Simulation summary

An N atom (bonded to 2 C and Si, and to Hf of the surface) of intact adsorbed SiH2(NMe2)2 on hydroxylated monoclinic HfO2(-111), with 2.3 terminal OH and 2.3 bridging OH per nm² (coverage 0.76 per nm²) was studied in r2SCAN+rVV10 (remark: a bond of the surface opens), where its minimum N–C bond length equals 1.48 Å, its longest N-C bond distance equals 1.49 Å, its r(N-Si) equals 1.82 Å, its length of the N-Hf bond to the substrate equals 2.44 Å and its height z (z = 0 at the top heavy atom of the adsorbate-free surface) equals 0.4 Å.